Computed values

trigonal NiPdCl6 (space group P-31c, no. 163) by r2SCAN+U+rVV10 -> theoretical minimum direct energy gap 1.55 eV
CaCoO3 (space group P-1) by r2SCAN+U -> theoretical minimum direct energy gap 1.73 eV